Calculated properties

crystal, space group, functional, remark, result
Bi3InSe6, R3m, HSE06 with spin–orbit coupling, -, intrinsic S at 300 K -158 μV K⁻¹; intrinsic S at 600 K -133 μV K⁻¹; intrinsic S at 900 K -122 μV K⁻¹
Sr3In4Pb, Cmcm, r²SCAN with spin–orbit coupling, "The undoped crystal's own electrons and holes change the coefficient by 10 μV/K or more up to 10²⁰ per cm³ at 300 K, up to 10²¹ at 600 K and up to 10²¹ at 900 K, and the second set's often at heavier doping and lower temperature too. Those values hang on the overlap, and on giving electrons and holes the same relaxation time. r2SCAN can close a real gap. HSE06 gives these bands no gap", intrinsic Scc(300 K) -24 μV K⁻¹; intrinsic Scc(600 K) -27 μV K⁻¹; intrinsic Scc(900 K) -14 μV K⁻¹
Ba3Ge2N2, P21/m, HSE06 with spin–orbit coupling, -, Seebeck coefficient along the most conductive principal axis at 300 K without doping -5 μV K⁻¹; Seebeck coefficient along the most conductive principal axis at 600 K without doping -10 μV K⁻¹; Seebeck coefficient along the most conductive principal axis at 900 K without doping -16 μV K⁻¹; intrinsic Seebeck coefficient along the second most conductive axis at 300 K -1 μV K⁻¹; intrinsic Seebeck coefficient along the second most conductive axis at 600 K -2 μV K⁻¹; intrinsic Seebeck coefficient along the second most conductive axis at 900 K -5 μV K⁻¹
Ca3TeS2, P-3m1, HSE06 with spin–orbit coupling, -, intrinsic S at 900 K -324 μV K⁻¹